Computed values

NaLiBe2P2 (P-3m1), Au-on-Be substitution, site fraction 1/8 / r2SCAN+rVV10 (remark: doubtful) / ΔE_sub 1.5 eV
Sc2GeTe (R3m) / PET-OMAD-S (machine-learned potential) / elastic stiffness constant C44 46.81 GPa / Poisson's ratio (Voigt–Reuss–Hill average) 0.288 / speed of sound (longitudinal, polycrystalline) 4.673 km/s / polycrystalline shear wave velocity 2.552 km/s / elastic-constant Debye temperature TD 299.1 K
SrMg4Ga2 (Cmmm), (1 0 0) surface, 4.5 Å slab / DFT-HSE06 / theoretical band gap 0.0 eV
orthorhombic PtSi (Pnma), (1 1 0) surface, 4.5 Å slab / DFT-PBEsol (remark: doubtful) / DOS within ~0.2 eV of EF 0.413 states/eV per atom
SrIrCuZn (R3m), (11-20) surface, 8.6 Å slab / mBEEF (remark: doubtful: it includes the strain energy of another functional's geometry) / γ_surf 1.1 J m⁻²
BaCoTaO5 (C2/c), (010) surface, 9.5 Å film / DFT-HSE06 / γ_surf 1.5 J m⁻²
rhombohedral Bi2Te3 (R-3m), two-dimensional (2D) nanosheet, 3-layer / r2SCAN+D3(BJ) / electron affinity χ 4.4 eV; vs expt.: Bi2Te3 (R-3m): electron affinity = 5.2 eV
LuScMn2Ru2Si4 (C222) / MS1 / magnetization M 0.6 Bohr magnetons per atom
Ag4Br3I (I-42m), neutral Ag vacancy, 32-atom cell, from the pure elements / DFT-PBEsol / formation energy E_f 0.4 eV
Sr2Ca2Mg (I4/mmm), (110) surface, 14.7 Å film / r2SCAN+SOC / DOS within ~0.2 eV of EF 1.020 states/eV per atom
MgPdAu6 (I4/mmm), (1 0 0) surface, 10.0 Å slab / PET-OMAD-S (machine-learned potential) / γ_surf 1.3 J m⁻²
Nb5CrMn4 (P4/mmm) / DFT-PBEsol / volume 14 A^3/atom
VSnS2Se2 (P-3m1), Al-on-Sn substitution, site fraction 1/4 / r2SCAN+D3(BJ) / DOS within ~0.4 eV of EF 0.431 states/eV per atom / spin polarization P close to the Fermi level 52.36 % / total spin magnetic moment of the cell 3.547 Bohr magnetons / maximum site-projected spin moment 1.266 Bohr magnetons
CdHg4Se3S2 (P1) / DFT-r2SCAN / average distance between S and its 4 nearest neighbours 2.574 Å
Ti9In2GaN3 (P-3m1) / DFT-HSE06 (remark: doubtful: it includes the strain energy of another functional's geometry) / E_form -0.9 eV/atom
VRh4Pt4 (I4/mmm), (1 1 0) surface, 11.5 Å slab / DFT-r2SCAN / γ_surf 2.1 J m⁻²